Simulation summary

Compound & Case & Method & Remark & NQCC C_Q for ¹⁷O [MHz] \\
\hline
amorphous InGaZnO4 of low density (5.24 g/cm³) & O atom (bonded to 2 In, 1 Ga and 1 Zn; 3.68 Å from the defect) at an O vacancy holding one H (charge -1; as H on metal; the missing O was bonded to 2 Ga and 1 Zn; nearest metals Zn at 1.5 Å, Ga at 1.7 Å, Ga at 2.1 Å, In at 3.3 Å and In at 3.8 Å) & LAK on r2SCAN geometries & such values missed their lab check; a learned potential made the glass; metals trap two of the electrons, and in HSE06 such forms are almost never as stable as charge +1 & -2.05 \\